According to PBEsol, L12 PtCu₃ (pressure: 3 GPa) has an average volume per atom of 12.2 Å^3/atom.